Calculated properties

rhodium telluride (Rh3Te2) (Cmcm), (100)-oriented surface, t_film = 5.5 Å
functional: PBE
density of states within about 0.2 eV of the Fermi energy: 1.047 states/eV per atom

Tl (P63/mmc), (11-20) surface, 5.2 Å film
functional: PBE
remark: doubtful
density of states within about 0.2 eV of the Fermi energy: 0.702 states/eV per atom

titanium aluminide (C2/m), (010)-oriented surface, t_film = 10.2 Å
functional: PBEsol
density of states within about 0.2 eV of the Fermi energy: 0.749 states/eV per atom

monoclinic cupric fluoride (P21/c), (001)-oriented surface, t_film = 9.4 Å
functional: PBE
density of states within about 0.2 eV of the Fermi energy: 0.786 states/eV per atom